With r²SCAN+rVV10 with PBEsol's Born charges and ε∞, we obtain for the perovskite modification of NaTaO3 ((001) film at -3% biaxial strain, space group Pna21, pseudocubic axes a ≤ b, single domain at 0 K and fixed strain) (remark: this method missed its lab check; seems to include a switch that may be irreversible; the cell is polar, so this may be a frozen ferroelectric's response; the soft mode is very sensitive to the pseudopotentials) a permittivity between fields of ±1 MV/cm (normal to the film) of 272, a polarization induced by 1 MV/cm (normal to the film, in the stiffer sense) of 8.01 μC/cm² and an energy density stored at 1 MV/cm (normal to the film, in the stiffer sense) of 3.20 J/cm³.
Calculations on an anatase TiO2 supercell of 8 formula units with 1 Ti replaced by Sc and 1 Li added interstitially (lowest-energy arrangement identified, zero stress, space group P1, ideal anatase setting with a ≤ b, monodomain, clamped (constant-strain) response at 0 K) with PBEsol (remark: the same calculation in r2SCAN+rVV10 missed its lab check; functionals give different space groups; seems to include a switch that may be irreversible; the cell is polar, so this may be a frozen ferroelectric's response) yield a permittivity between fields of ±1 MV/cm (along b) of 113, a polarization induced by 1 MV/cm (along b, in the stiffer sense) of 6.77 μC/cm², an energy density stored at 1 MV/cm (along b, in the stiffer sense) of 3.11 J/cm³, a polarization induced by 1 MV/cm (along b, in the softer sense) of 12.99 μC/cm² and an energy density stored at 1 MV/cm (along b, in the softer sense) of 3.15 J/cm³.
Calculations on the perovskite modification of SmScO3 (stress-free Pnma structure, pseudocubic axes a ≤ b ≤ c, single domain, 0 K, constant strain) with r²SCAN+rVV10 with PBEsol's Born charges and ε∞ (remark: not checked against measurements) yield a permittivity between fields of ±1 MV/cm (along a) of 24.7, a polarization induced by 1 MV/cm (along a) of 2.10 μC/cm² and an energy density stored at 1 MV/cm (along a) of 1.04 J/cm³.
Calculations on MgO:Be (rock salt, 4 Be_Mg in 16 f.u.) (one quasi-random cell, (001) film clamped to the lattice of VN, space group P1, pseudocubic axes a ≤ b, single domain at 0 K and fixed strain) with LDA (remark: not checked against measurements; r2SCAN+rVV10 misses the rise in permittivity seen in real (Be,Mg)O films) yield a permittivity between fields of ±1 MV/cm (normal to the film) of 11.7, a polarization induced by 1 MV/cm (normal to the film) of 0.94 μC/cm² and an energy density stored at 1 MV/cm (normal to the film) of 0.47 J/cm³.
With PBEsol, we obtain for a perovskite (BaTiO3)_8 cell with 1 Ba missing and Nb occupying 2 of the Ti positions (lowest-energy configuration found, relaxed at zero stress, space group Cm, pseudocubic axes a ≤ b ≤ c, single domain, clamped, 0 K) (remark: the same calculation in r2SCAN+rVV10 missed its lab check; the cell is polar, so this may be a frozen ferroelectric's response) a permittivity between fields of ±1 MV/cm (along c) of 96.6, a polarization induced by 1 MV/cm (along c, in the stiffer sense) of 6.40 μC/cm², an energy density stored at 1 MV/cm (along c, in the stiffer sense) of 2.81 J/cm³, a polarization induced by 1 MV/cm (along c, in the softer sense) of 10.53 μC/cm² and an energy density stored at 1 MV/cm (along c, in the softer sense) of 4.74 J/cm³.
With r²SCAN+rVV10 with PBEsol's Born charges and ε∞, we obtain for Ca-substituted Ruddlesden-Popper Sr3Ti2O7 (1 Ca on Sr sites per 2 f.u.) (stress-free, space group P1, the ideal Ruddlesden-Popper cell's axes a ≤ b, single domain at 0 K and fixed strain) (remark: this method missed its lab check; the cell is polar, so this may be a frozen ferroelectric's response) a permittivity between fields of ±1 MV/cm (along a) of 114, a polarization induced by 1 MV/cm (along a, in the stiffer sense) of 9.75 μC/cm², an energy density stored at 1 MV/cm (along a, in the stiffer sense) of 4.48 J/cm³, a polarization induced by 1 MV/cm (along a, in the softer sense) of 10.17 μC/cm² and an energy density stored at 1 MV/cm (along a, in the softer sense) of 4.73 J/cm³.
Calculations on a perovskite cell of 8 BaTiO3 units with 3 of its titanium atoms replaced by tin (one quasi-random cell, stress-free, space group Cm, pseudocubic axes a ≤ b ≤ c, single domain at 0 K and fixed strain) with r²SCAN+rVV10 with PBEsol's Born charges and ε∞ (remark: this method missed its lab check) yield a permittivity between fields of ±1 MV/cm (along a) of 29.7, a polarization induced by 1 MV/cm (along a, in the stiffer sense) of 2.45 μC/cm², an energy density stored at 1 MV/cm (along a, in the stiffer sense) of 1.21 J/cm³, a polarization induced by 1 MV/cm (along a, in the softer sense) of 2.63 μC/cm² and an energy density stored at 1 MV/cm (along a, in the softer sense) of 1.34 J/cm³.
With r²SCAN+rVV10 with PBEsol's Born charges and ε∞, we obtain for the perovskite modification of SrSnO3 ((001) thin film at a biaxial misfit strain of 0%, Pnma symmetry, a ≤ b in pseudocubic notation, single-domain state at 0 K, mechanically clamped) (remark: not checked against measurements) a permittivity between fields of ±1 MV/cm (normal to the film) of 15.8, a polarization induced by 1 MV/cm (normal to the film) of 1.31 μC/cm² and an energy density stored at 1 MV/cm (normal to the film) of 0.65 J/cm³.
Calculations on an anatase TiO2 supercell of 8 formula units with 2 Ti replaced by Y and 2 H added interstitially (lowest-energy arrangement identified, zero stress, space group P1, ideal anatase setting with a ≤ b, monodomain, clamped (constant-strain) response at 0 K) with r²SCAN+rVV10 with PBEsol's Born charges and ε∞ (remark: this method missed its lab check; the anatase cell is partly reconstructed) yield a permittivity between fields of ±1 MV/cm (along a) of 56.1, a polarization induced by 1 MV/cm (along a, in the stiffer sense) of 4.76 μC/cm², an energy density stored at 1 MV/cm (along a, in the stiffer sense) of 2.36 J/cm³, a polarization induced by 1 MV/cm (along a, in the softer sense) of 4.99 μC/cm² and an energy density stored at 1 MV/cm (along a, in the softer sense) of 2.51 J/cm³.
Calculations on a MgO/BeO superlattice (rock salt, (110) orientation) (1 and 1 cation planes in turn, stress-free, space group P21, pseudocubic axes a ≤ b, single domain at 0 K and fixed strain) with LDA (remark: not checked against measurements; the rock-salt cell is probably only metastable; r2SCAN+rVV10 misses the rise in permittivity seen in real (Be,Mg)O films) yield a permittivity between fields of ±1 MV/cm (normal to the layers) of 7.73, a polarization induced by 1 MV/cm (normal to the layers) of 0.60 μC/cm² and an energy density stored at 1 MV/cm (normal to the layers) of 0.30 J/cm³.
Calculations on a perovskite cell of 8 SrTiO3 units with 4 of its strontium atoms replaced by calcium (one quasi-random cell, (110) film clamped to the lattice of SrRuO3, space group P1, pseudocubic axes a ≤ b, single domain at 0 K and fixed strain) with r²SCAN+rVV10 with PBEsol's Born charges and ε∞ (remark: this method missed its lab check; the perovskite cell's tilts and polarity may come from its cation order; functionals give different space groups; for one orientation of the dopants; the cell is polar, so this may be a frozen ferroelectric's response; omits the quantum motion that keeps real SrTiO3 non-polar) yield a permittivity between fields of ±1 MV/cm (normal to the film) of 124, a polarization induced by 1 MV/cm (normal to the film, in the stiffer sense) of 8.95 μC/cm² and an energy density stored at 1 MV/cm (normal to the film, in the stiffer sense) of 4.22 J/cm³.
Calculations on perovskite BaTiO3 ((001) film clamped to the lattice of SrVO3, space group P4mm, pseudocubic axes a ≤ b, single domain at 0 K and fixed strain) with LDA (remark: the same calculation in r2SCAN+rVV10 missed its lab check; the cell is polar, so this may be a frozen ferroelectric's response) yield a permittivity between fields of ±1 MV/cm (normal to the film) of 18.2, a polarization induced by 1 MV/cm (normal to the film, in the stiffer sense) of 1.52 μC/cm² and an energy density stored at 1 MV/cm (normal to the film, in the stiffer sense) of 0.75 J/cm³.
With LDA, we obtain for BaTiO3 (perovskite, 8 f.u. cell, 1 Al in place of Ti, 1 F in place of O) (lowest-energy configuration found, relaxed at zero stress, space group Cm, pseudocubic axes a ≤ b ≤ c, single domain, clamped, 0 K) (remark: the same calculation in r2SCAN+rVV10 missed its lab check; seems to include a switch that may be irreversible; the cell is polar, so this may be a frozen ferroelectric's response) a permittivity between fields of ±1 MV/cm (along b) of 147, a polarization induced by 1 MV/cm (along b, in the stiffer sense) of 10.92 μC/cm², an energy density stored at 1 MV/cm (along b, in the stiffer sense) of 3.84 J/cm³, a polarization induced by 1 MV/cm (along b, in the softer sense) of 14.96 μC/cm² and an energy density stored at 1 MV/cm (along b, in the softer sense) of 3.91 J/cm³.
With PBEsol, we obtain for a rutile TiO2 supercell (8 formula units) containing 1 interstitial H plus 1 Al substituting for Ti ((110) film commensurately strained to a MoO2 substrate, minimum-energy configuration among those examined, P1, ideal rutile axes ordered a ≤ b, single domain, 0 K, all strains held constant) (remark: the same calculation in r2SCAN+rVV10 missed its lab check; undoped rutile TiO2 comes out much too soft) a permittivity between fields of ±1 MV/cm (normal to the film) of 54.8, a polarization induced by 1 MV/cm (normal to the film, in the stiffer sense) of 4.29 μC/cm² and an energy density stored at 1 MV/cm (normal to the film, in the stiffer sense) of 2.08 J/cm³.
With PBEsol, we obtain for the perovskite modification of BiAlO3 (T = 0 K, single domain, constant-strain conditions, stress-free R3c geometry, pseudo-cubic c ≥ b ≥ a) (remark: not checked against measurements; the cell is polar, so this may be a frozen ferroelectric's response) a permittivity between fields of ±1 MV/cm (along c) of 54.5, a polarization induced by 1 MV/cm (along c, in the stiffer sense) of 4.36 μC/cm², an energy density stored at 1 MV/cm (along c, in the stiffer sense) of 2.12 J/cm³, a polarization induced by 1 MV/cm (along c, in the softer sense) of 5.11 μC/cm² and an energy density stored at 1 MV/cm (along c, in the softer sense) of 2.65 J/cm³.
With PBEsol, we obtain for a perovskite (SrTiO3)_8 cell with Bi occupying 1 and Li occupying 1 of the Sr positions (lowest arrangement found, stress-free, space group P4mm, pseudocubic axes a ≤ b ≤ c, single domain at 0 K and fixed strain) (remark: the same calculation in r2SCAN+rVV10 missed its lab check; the cell is polar, so this may be a frozen ferroelectric's response; omits the quantum motion that keeps real SrTiO3 non-polar) a permittivity between fields of ±1 MV/cm (along b) of 97.9, a polarization induced by 1 MV/cm (along b) of 8.58 μC/cm² and an energy density stored at 1 MV/cm (along b) of 4.16 J/cm³.
Calculations on perovskite SrTiO3 with 6 Hf for Ti in 8 formula units (one quasi-random cell, stress-free, space group P21, pseudocubic axes a ≤ b ≤ c, single domain at 0 K and fixed strain) with LDA (remark: not checked against measurements; the cell is polar, so this may be a frozen ferroelectric's response; omits the quantum motion that keeps real SrTiO3 non-polar) yield a permittivity between fields of ±1 MV/cm (along a) of 43.5, a polarization induced by 1 MV/cm (along a) of 3.76 μC/cm² and an energy density stored at 1 MV/cm (along a) of 1.87 J/cm³.
Calculations on rutile TiO2 with 2 Sn for Ti in 8 formula units (one quasi-random cell, stress-free, space group P1, the ideal rutile cell's axes a ≤ b, single domain at 0 K and fixed strain) with PBEsol (remark: the same calculation in r2SCAN+rVV10 missed its lab check; functionals disagree on how polar it is; seems to include a switch that may be irreversible; the cell is polar, so this may be a frozen ferroelectric's response; undoped rutile TiO2 comes out much too soft) yield a permittivity between fields of ±1 MV/cm (along b) of 251, a polarization induced by 1 MV/cm (along b, in the stiffer sense) of 7.99 μC/cm², an energy density stored at 1 MV/cm (along b, in the stiffer sense) of 3.60 J/cm³, a polarization induced by 1 MV/cm (along b, in the softer sense) of 36.27 μC/cm² and an energy density stored at 1 MV/cm (along b, in the softer sense) of 3.78 J/cm³.
With r²SCAN+rVV10 with PBEsol's Born charges and ε∞, we obtain for a (100) superlattice of rutile TiO2 and HfO2 (2 and 1 cation planes in turn, stress-free, space group Pnn2, the ideal rutile cell's axes, single domain at 0 K and fixed strain) (remark: this method missed its lab check; the rutile cell can't hold a distortion that may lower it; the cell is polar, so this may be a frozen ferroelectric's response; undoped rutile TiO2 comes out much too soft) a permittivity between fields of ±1 MV/cm (normal to the layers) of 50.7, a polarization induced by 1 MV/cm (normal to the layers) of 4.40 μC/cm² and an energy density stored at 1 MV/cm (normal to the layers) of 2.18 J/cm³.
With LDA, we obtain for a rutile cell of 8 TiO2 formula units with 1 Ti replaced with Mg and 1 O atom removed ((110) film commensurately strained to a SnO2 substrate, minimum-energy configuration among those examined, P1, ideal rutile axes ordered a ≤ b, single domain, 0 K, all strains held constant) (remark: the same calculation in r2SCAN+rVV10 missed its lab check; for one orientation of the dopants; the cell is polar, so this may be a frozen ferroelectric's response; undoped rutile TiO2 comes out much too soft) a permittivity between fields of ±1 MV/cm (normal to the film) of 31.4, a polarization induced by 1 MV/cm (normal to the film) of 2.69 μC/cm² and an energy density stored at 1 MV/cm (normal to the film) of 1.34 J/cm³.
With r²SCAN+rVV10 with PBEsol's Born charges and ε∞, we obtain for TiO2 (anatase, 12 f.u.) with 4 of the Ti sites occupied by Al and 2 of the O sites vacant (one quasirandom arrangement, sp. gr. P1, ideal anatase axes labeled so that a ≤ b, monodomain at T = 0 K, cell parameters fixed at zero-stress values) (remark: this method missed its lab check) a permittivity between fields of ±1 MV/cm (along b) of 14.8, a polarization induced by 1 MV/cm (along b, in the stiffer sense) of 1.22 μC/cm², an energy density stored at 1 MV/cm (along b, in the stiffer sense) of 0.61 J/cm³, a polarization induced by 1 MV/cm (along b, in the softer sense) of 1.23 μC/cm² and an energy density stored at 1 MV/cm (along b, in the softer sense) of 0.62 J/cm³.
Calculations on a perovskite cell of 8 BaTiO3 units with 2 of its titanium atoms replaced by zirconium (one quasi-random cell, stress-free, space group Cm, pseudocubic axes a ≤ b ≤ c, single domain at 0 K and fixed strain) with PBEsol (remark: the same calculation in r2SCAN+rVV10 missed its lab check; the cell is polar, so this may be a frozen ferroelectric's response) yield a permittivity between fields of ±1 MV/cm (along b) of 54.4, a polarization induced by 1 MV/cm (along b, in the stiffer sense) of 4.18 μC/cm², an energy density stored at 1 MV/cm (along b, in the stiffer sense) of 2.05 J/cm³, a polarization induced by 1 MV/cm (along b, in the softer sense) of 5.28 μC/cm² and an energy density stored at 1 MV/cm (along b, in the softer sense) of 2.78 J/cm³.
With LDA, we obtain for the perovskite modification of CaTiO3 ((110) film clamped to the lattice of SrRuO3, space group Pna21, pseudocubic axes a ≤ b, single domain at 0 K and fixed strain) (remark: the same calculation in r2SCAN+rVV10 missed its lab check; the cell is polar, so this may be a frozen ferroelectric's response; r2SCAN+rVV10 overestimates undoped CaTiO3's permittivity) a permittivity between fields of ±1 MV/cm (normal to the film) of 129, a polarization induced by 1 MV/cm (normal to the film) of 11.37 μC/cm² and an energy density stored at 1 MV/cm (normal to the film) of 5.43 J/cm³.
With LDA, we obtain for a perovskite (SrTiO3)_4 cell with Sc occupying 1 and Ta occupying 1 of the Ti positions (lowest-energy config. found, stress = 0, SG P1, pseudocubic a ≤ b ≤ c, single domain, 0 K, const. strain) (remark: the same calculation in r2SCAN+rVV10 missed its lab check; functionals disagree on how polar it is; seems to include a switch that may be irreversible; the cell is polar, so this may be a frozen ferroelectric's response; omits the quantum motion that keeps real SrTiO3 non-polar) a permittivity between fields of ±1 MV/cm (along b) of 150, a polarization induced by 1 MV/cm (along b, in the stiffer sense) of 8.85 μC/cm², an energy density stored at 1 MV/cm (along b, in the stiffer sense) of 3.46 J/cm³, a polarization induced by 1 MV/cm (along b, in the softer sense) of 17.54 μC/cm² and an energy density stored at 1 MV/cm (along b, in the softer sense) of 3.43 J/cm³.
Calculations on Hf-doped anatase TiO2 (1 Hf replacing Ti per 8 f.u.) ((101)-oriented film under 0% biaxial strain, space group P-42m, axes of the ideal anatase cell, single domain, 0 K, constant strain) with PBEsol (remark: the same calculation in r2SCAN+rVV10 missed its lab check) yield a permittivity between fields of ±1 MV/cm (normal to the film) of 70.7, a polarization induced by 1 MV/cm (normal to the film, in the stiffer sense) of 6.02 μC/cm² and an energy density stored at 1 MV/cm (normal to the film, in the stiffer sense) of 2.85 J/cm³.
Calculations on MgO:Sr (rock salt, 2 Sr_Mg in 16 f.u.) (one quasi-random cell, stress-free, space group Fmmm, pseudocubic axes a ≤ b ≤ c, single domain at 0 K and fixed strain) with r²SCAN+rVV10 with PBEsol's Born charges and ε∞ (remark: not checked against measurements; r2SCAN+rVV10 misses the rise in permittivity seen in real (Be,Mg)O films) yield a permittivity between fields of ±1 MV/cm (along c) of 19.8, a polarization induced by 1 MV/cm (along c) of 1.67 μC/cm² and an energy density stored at 1 MV/cm (along c) of 0.83 J/cm³.
Calculations on rutile TiO2 codoped with 1 Al_Ti and 1 Ta_Ti per 8 f.u. (most stable structure found, P1 symmetry, monodomain (101) film epitaxially constrained to MoO2, axes referred to ideal rutile, evaluated at fixed strain and 0 K) with r²SCAN+rVV10 with PBEsol's Born charges and ε∞ (remark: this method missed its lab check; for one orientation of the dopants; the cell is polar, so this may be a frozen ferroelectric's response; undoped rutile TiO2 comes out much too soft) yield a permittivity between fields of ±1 MV/cm (normal to the film) of 98.8, a polarization induced by 1 MV/cm (normal to the film, in the stiffer sense) of 7.98 μC/cm² and an energy density stored at 1 MV/cm (normal to the film, in the stiffer sense) of 3.64 J/cm³.
Calculations on a TiO2/HfO2 superlattice (anatase structure, (001) orientation) (3 and 1 cation planes in turn, stress-free, space group C2, the ideal anatase cell's axes a ≤ b, single domain at 0 K and fixed strain) with r²SCAN+rVV10 with PBEsol's Born charges and ε∞ (remark: this method missed its lab check; functionals disagree on whether it's polar; the cell is polar, so this may be a frozen ferroelectric's response; its symmetry isn't settled) yield a permittivity between fields of ±1 MV/cm (normal to the layers) of 22.5, a polarization induced by 1 MV/cm (normal to the layers) of 1.90 μC/cm² and an energy density stored at 1 MV/cm (normal to the layers) of 0.95 J/cm³.
Calculations on anatase TiO2 co-doped with 1 Gd and 1 Ta on Ti sites per 8 formula units (lowest-energy arrangement identified, zero stress, space group P1, ideal anatase setting with a ≤ b, monodomain, clamped (constant-strain) response at 0 K) with r²SCAN+rVV10 with PBEsol's Born charges and ε∞ (remark: this method missed its lab check; seems to include a switch that may be irreversible; the cell is polar, so this may be a frozen ferroelectric's response) yield a permittivity between fields of ±1 MV/cm (along b) of 99.3, a polarization induced by 1 MV/cm (along b, in the stiffer sense) of 4.55 μC/cm², an energy density stored at 1 MV/cm (along b, in the stiffer sense) of 2.23 J/cm³, a polarization induced by 1 MV/cm (along b, in the softer sense) of 12.85 μC/cm² and an energy density stored at 1 MV/cm (along b, in the softer sense) of 2.33 J/cm³.
Calculations on anatase TiO2 with 1 Ca for Ti and 2 interstitial H in 16 formula units (lowest arrangement found, stress-free, space group C2, the ideal anatase cell's axes a ≤ b, single domain at 0 K and fixed strain) with LDA (remark: the same calculation in r2SCAN+rVV10 missed its lab check) yield a permittivity between fields of ±1 MV/cm (along b) of 43.3, a polarization induced by 1 MV/cm (along b) of 3.75 μC/cm² and an energy density stored at 1 MV/cm (along b) of 1.87 J/cm³.
Calculations on RP Ca3Ti2O7 (stress-free, space group Cmc21, the ideal Ruddlesden-Popper cell's axes a ≤ b, single domain at 0 K and fixed strain) with r²SCAN+rVV10 with PBEsol's Born charges and ε∞ (remark: this method missed its lab check; the cell is polar, so this may be a frozen ferroelectric's response) yield a permittivity between fields of ±1 MV/cm (along b) of 94.3, a polarization induced by 1 MV/cm (along b, in the stiffer sense) of 6.60 μC/cm², an energy density stored at 1 MV/cm (along b, in the stiffer sense) of 3.04 J/cm³, a polarization induced by 1 MV/cm (along b, in the softer sense) of 9.92 μC/cm² and an energy density stored at 1 MV/cm (along b, in the softer sense) of 5.13 J/cm³.
Calculations on anatase TiO2 with 1 Zn for Ti and 1 O vacancy in 16 formula units (lowest arrangement found, stress-free, space group Pm, the ideal anatase cell's axes a ≤ b, single domain at 0 K and fixed strain) with PBEsol (remark: the same calculation in r2SCAN+rVV10 missed its lab check; the cell is polar, so this may be a frozen ferroelectric's response) yield a permittivity between fields of ±1 MV/cm (along b) of 63.0, a polarization induced by 1 MV/cm (along b, in the stiffer sense) of 5.39 μC/cm², an energy density stored at 1 MV/cm (along b, in the stiffer sense) of 2.62 J/cm³, a polarization induced by 1 MV/cm (along b, in the softer sense) of 5.58 μC/cm² and an energy density stored at 1 MV/cm (along b, in the softer sense) of 2.74 J/cm³.